Simulation summary

Calculations on a neutral Fr vacancy in FrMnBr3 (space group P63/mmc) (30-atom cell, from the pure elements) with r2SCAN+rVV10 (remark: not the ground state) yield a formation energy E_f of 4.63 eV. Calculations on a neutral silicon vacancy in BaAg2SiSe2Te2 (space group C2) (32-atom cell, chemical potentials of the pure elements) with r2SCAN meta-GGA yield a formation energy E_f of 2.49 eV. With PET-OMat-S (machine-learned potential), we obtain for Al substituting for Cd in Mg2CdZnTe4 (space group Amm2) (1 in 4) a substitution energy E_sub of 0.49 eV. Calculations on the (100) surface of Ga4NPAs2 (space group I-42m) (10.6 Å film) with r2SCAN meta-GGA yield a surface formation energy of 1.30 J/m^2.